Calculated properties

- rutile titanium dioxide, neutral Ti vacancy, -1% biaxial strain in the (001) plane, 48-atom supercell: DFT-LDA (remark: doubtful) total magnetic moment per cell 0.359 μB, max. atomic spin moment ms 0.041 μB
- HfSnO4 [I41/amd], Sb substituting for Hf, 1 in 4: DFT (PBEsol) (remark: doubtful) total magnetic moment per cell 0.107 μB, max. atomic spin moment ms 0.014 μB